Simulation summary

bare (111) face of platinum, reaction Hf(OiPr)4 → Hf(OiPr)3* + OiPr* (Hf(OiPr)4 = tetraisopropoxohafnium), 1.67 nm² surface unit cell; r2SCAN+rVV10 (remark: the saddle may be that of another motion); Hf-O distance at the transition state (a bond that the reaction breaks): 3.16 Å; lower bound on the transition state's imaginary frequency: 26 cm-1